Within rev-vdW-DF2, the band of the bend of NH bonded to two Si (the 3rd highest in wavenumber of 4 such; one mode per cell) at the reacting site after the step N-H* + Si(nPr)Cl3 → N-Si(nPr)Cl2* + HCl on β-Si3N4(0001) with 6.0 NH2 and 6.0 NH per nm² (1.5 nm² cell) (remark: such values missed their lab check in r2SCAN+rVV10; the product may have lower forms) is found to have a harmonic vibrational wavenumber ν̃ of 1151 1/cm.
pseudomorphic Ag/Nb(100) was studied in PBEsol (remark: the same calculation in r2SCAN+rVV10 missed its lab check on wetting), where its ΔE per atom for adding monolayer 1 from unstrained bulk metal (< 0 for wetting) equals -0.44 eV, its incremental formation energy per atom of layer 2 vs. unstrained bulk metal equals -0.14 eV, its incremental formation energy per atom of layer 3 vs. unstrained bulk metal equals 0.07 eV, its Δγ = (EML/sub − E_sub − N E_bulk)/A equals -0.66 J/m2, its average energy per atom to desorb the whole first monolayer as free atoms equals 3.53 eV and its energy per film atom to move the first monolayer from on top of the substrate to just below its top layer equals 1.87 eV.